a-InGaZnO (In:Ga:Zn = 1:3:6), 11 non-hydroxyl O atoms (those within 4 Å of the defect) at interstitial H (charge -1; as a hydroxyl; nearest metals Zn at 2.6 Å, Zn at 2.6 Å, Zn at 2.6 Å, Ga at 2.7 Å and Zn at 2.7 Å) by r²SCAN (remark: not checked against measurements; a learned potential made the glass; metals trap two of the electrons, and in HSE06 such forms are almost never as stable as charge +1; includes a lasting rearrangement of the glass; without the cell's charged background, about 0.2 eV higher per unit of positive charge) => site-averaged initial-state O 1s CLBE shift relative to the same sites without the defect -0.15 eV